DFT results

r2SCAN run on orthorhombic Sr2Ge [Pnma], element: Ge finished: mean screening shift of the Ge 3d5/2 core level = -0.08 eV